First-principles data

| Crystal | Case | Method | Remark | Desorption energy of the gas-phase product [eV] |
|---|---|---|---|---|
| α-quartz SiO2(10-10) with 7.6 vicinal silanols per nm² | etch step (*O)2SiF2 + HF(g) + H2O(g) → (*O)SiF3 + *OH + H2O(g) (HF breaking the Si-O back bond, with H2O as the proton's relay; once the site has reacted with 1 HF), 1.31 nm² cell | RPBE//r²SCAN+rVV10 | not checked against measurements; a better way to the gas may need less | -0.49 |